Simulation summary

Within DFT (PBEsol), MoInO₄ [P2₁/c, no. 14] (remark: doubtful) is found to have a computed widest gap near the Fermi level of 1.802 eV. Within hybrid DFT (HSE06), Ti₄Mn₄Co₄SnGe₃ [P4̄3m, no. 215] is found to have an energy of mixing from TiMnCoGe and TiMnCoSn in the F-43m structure of 17.13 meV/atom. Within DFT (r2SCAN), neutral antisite Cu on the Al sublattice (Cu(Al)) in CuGaAl [P4/nmm, no. 129] (periodic cell with 24 atoms) is found to have a mean outward shift of the defect site's first shell of neighbours of 0.024 Å and a largest shift of a host atom of 0.055 Å. Hf₂TiIrO₈(100) surface [Cmm2, no. 35] (film 10.0 angstroms in thickness) was studied in DFT (PBEsol) (remark: doubtful), where its surface energy equals 1.3 J/m². Al₂BiSbO₈ [Cmmm, no. 65] was studied in DFT (PBEsol), where its volume equals 11 Å³ per atom. Within mBEEF, Pd substituting for Ir (Pd(Ir)) (4-fold site) in Sr₂MgIr₃Sb₄ [C222, no. 21] (1 out of 9) is found to have a density of states within about 0.4 eV of the Fermi level of 0.454 states/eV per atom. Within r2SCAN+SOC, ThPtIn(101̄0) surface [P6̄2m, no. 189] (film 19.5 angstroms in thickness) (remark: doubtful: it includes the strain energy of another functional's geometry) is found to have a surface energy of 1.5 J/m². A neutral vacancy on the Rb sublattice (V(Rb)) (6-fold site) in glaserite-type Rb₃NaRu₂O₈ (periodic cell with 42 atoms) was studied in DFT (PBEsol), where its net spin moment of the cell equals 11 μB and its largest spin moment on one atom equals 0.766 μB. Within PBE0-1/3, CaV₂O₅ [P2₁/m, no. 11] (remark: doubtful) is found to have a computed widest gap near the Fermi level of 5.373 eV. A neutral C self-interstitial (Cᵢ) in V₃C [Pmmn, no. 59] (periodic cell with 32 atoms) was studied in r2SCAN+D3(BJ)-ATM, where its density of states within about 0.4 eV of the Fermi level equals 0.564 states/eV per atom. Ta₄MoCr [P4/mmm, no. 123] was studied in DFT (r2SCAN), where its density of states within about 0.4 eV of the Fermi level equals 0.994 states/eV per atom. Within hybrid DFT (HSE06), MgHg₂Te₃(010) surface [Imm2, no. 44] (film 13.8 angstroms in thickness) is found to have an electron affinity of 4.2 eV.